As on Si's site next to Cl on C's site in 4H-SiC (space group P63mc) (on the hexagonal site of Si and the quasi-cubic site of C, net spin 0 μB at charge +2 and 1 μB at charge +1, in a metastable form at charge +1) was studied in HSE (remark: such values missed their lab check), where its 0 K emission peak width (FWHM) for capture of a CBM electron by the +2 charge state equals 0.26 eV and its full width at half maximum of the emission band at 0 K for hole capture at charge +1 equals 0.46 eV.